DFT results

Calculations on Bi<sub>2</sub>AsTe (#166) with DFT (LDA) (remark: doubtful) yield a density of states within about 0.2 eV of the Fermi level of 0.626 states/eV per atom and a mean Fermi velocity of 8.917 10⁵ m/s.
Calculations on Ru<sub>3</sub>Co (#194) with WC yield a density of states within about 0.2 eV of the Fermi level of 0.936 states/eV per atom.